Computed values

crystal, space group, system, method, remark, result
TiCl4 on Al-terminated Al3Ti(110) with 3.6 preadsorbed CH3CH(CH2)CH3 per nm², -, in-plane cell area 1.4 nm², optB88-vdW//rev-vdW-DF2, the same calculation in rev-vdW-DF2 missed its lab check on clean surfaces; it binds differently on the clean surface, "E_ads − E_ads(clean surface), positive if weaker 1.55 eV"
monolayer WSe2, -, "one impact of a neutral 25 eV Xe atom, 0 K slab, normal-incidence trajectory whose line lies 0.51 Å from Se at the top and 1.48 Å from W 1.7 Å under the top, taken at the projectile's force maximum", r2SCAN+rVV10 on r2SCAN geometries, "not checked against measurements; one trajectory, not a mean", potential energy referenced to the undisturbed surface and a distant projectile 10.85 eV
interstitial O in amorphous Ga-Zn oxide (Ga:Zn = 2:1), -, mean over 3 sites with 1 Ga + 3 Zn around the defect's anion, HSE, a learned potential made the glass; not checked against measurements; a lower hop is often missed, "lowest single-hop barrier (charge -2, the spare oxide ion moves on) 0.80 eV"
ordered AlSb0.125As0.875, No. 216, "Al-site Er, site 16e of an ordered alloy, 4 As neighbours, ⟨d⟩ = 2.48 Å", DD-RSH-CAM, -, sole stable charge state 0.00 e
w-ZnO with 4.17% Al and 2.08% compensating vacancies on the cation sublattice, -, "σ = 0, monodomain, single SQS configuration, Zn45Al2O48", GGA-PBEsol, "not checked against measurements; the gap is narrow, which makes responses unsure", elastic modulus C11 193 GPa; elastic modulus C12 115 GPa; elastic modulus C13 101 GPa; elastic modulus C33 203 GPa; elastic modulus C44 36 GPa
an O vacancy near the interface of SiO2 on Si(001), -, 0.3 Å into the Si from interface 1, r²SCAN, one site in one model; shallow levels aren't counted, most stable charge state over the full Si bandgap 0.00 e
"hydroxylated m-HfO2(-111) surface (OH coverage: 2.3 nm⁻² terminal, 2.3 nm⁻² bridging)", -, "band of the bend of OH bonded to Hf (one mode per cell) at the reacting site before the step OH* + MeSO3H → O3SMe* + H2O, in-plane cell area of 1.3 nm²", GGA-PBEsol, not checked against measurements, IR intensity per cell with the field normal to the surface 18 km/mol
a Si dangling bond (backed by two Si and one O) near the interface of HfO2/SiO2 on Si(001) (model 2), -, "0.5 Å into the Si from interface 1, the upper (001) face of Si against SiO2, total charge 0, reaction: Si• + HF → Si-F + H", RPBE, one path at one site in one model; not checked against measurements, "ΔE of reaction, isolated reactants to isolated products -0.06 eV"
diamond (carbon), -, "complex formed by Al on a lattice site and B on a lattice site, charge +1, spin 1/2, about Cs symmetry, nucleus: C with 3 C at 1.50 to 1.52 Å and 1 Al at 1.80 Å, 2.88 Å from the atom with the most spin, mean of 2 alike", DD-PBE0 on HSE06 geometries, probably depends on the cell's size, isotropic HFCC for ¹³C 5.14 MHz; b(¹³C) (where A∥ = a + 2b) 6.52 MHz; Voronoi spin population of the atom 0.049 electrons
"ZrO2 in the tetragonal P42/nmc structure with Be replacing 3.12% of the cations, charge-balanced by vacancies on 1.56% of the O sites", -, "0% biaxial strain relative to the polar phase's (111) plane, lowest-energy orientation for this phase, one Zr31BeO63 SQS cell", HSE06 on r2SCAN+rVV10 geometries, not checked against measurements, "HOMO energy relative to the polar Pca2_1 film, anion-aligned -0.08 eV; ΔE_CBM vs polar Pca21 film (anion alignment) 0.41 eV"
Sc at the Σ9 (114)[1-10] symmetric tilt grain boundary in bcc Mo, -, "substituting for Mo, 4.75 solute atoms per nm²", r2SCAN + Landauer transport, this method missed its lab check on pure metals' clean boundaries; may not be converged, ΔγGB (specific resistance change from the clean GB) 0.124 fΩ m²; resistance-area product 1.01 fΩ m²; average electron reflection coefficient 55.5 %; Landauer–Büttiker conductance per unit area 0.5470 ×10¹⁵ S/m²
GaN (0001) bearing three Cl atoms for each four Ga atoms of the top layer, -, "recoil ejection of N from the surface, T = 0 K, cell area A = 1.05 nm², E_recoil = 12.44 eV, outward and ⊥ surface, N bound to 4 substrate Ga atoms, height −2.76 Å relative to the topmost atom, single trajectory", r2SCAN molecular dynamics, -, sphere-integrated magnetic moment on the N after 49.71 fs 1.74 Bohr magnetons; sphere-integrated magnetic moment on the N after 64.56 fs 1.87 Bohr magnetons; sphere-integrated magnetic moment on the N after 76.51 fs 1.90 Bohr magnetons; sphere-integrated magnetic moment on the N after 90.89 fs 1.92 Bohr magnetons
protonolysis reaction Al(CH3O)2(CH3)(g) + CH3OH(g) → Al(CH3O)3(g) + CH4(g), -, -, r2SCAN-D4//ωB97X-D3(BJ), the same calculation in ωB97M-V missed its lab check on activation energies, "enthalpy of activation at 298 K (singlet pathway, from separated reactants) -28.6 kJ/mol"
gallium arsenide, -, "complex formed by Ga-site B and Ga-site Sn, charge state +1, Cs symmetry", RPBE at r2SCAN's lattice, -, "average B–As bond length (4 bonds of the defect B, 64-site supercell, single k-point) 2.156 Å"
Nb2 cluster adsorbed on clean AlN(10-10), -, "most stable structure located, not reacted with the substrate", GGA-PBEsol, the same calculation in r2SCAN+rVV10 missed its lab check, energy gain per atom on clustering of isolated adatoms (positive if clustering is favourable) 0.71 eV; energy cost of splitting off one atom as an isolated adatom 1.42 eV; E_form per atom (vs. bulk metal) 2.61 eV
bare Cu2O(111), -, "C atom (in C13H17HfO; bonded to H, 2 C and Hf; one of 8 alike) of reacted Hf(MeCp)2Me(OMe) (split into C13H17HfO (on O) and CH3 (on Cu)), coverage 0.81 per nm²", PBEsol ΔSCF on r2SCAN+rVV10 geometries, "its lab check passed, but had no case like this; another termination may be more stable; the surface is metastable, as it has a lower form; includes a rearrangement of the slab; other products may be lower", "EB(C 1s) (adsorbate-free surface E_vac = 0, calibrated to one experimental line) 289.83 eV"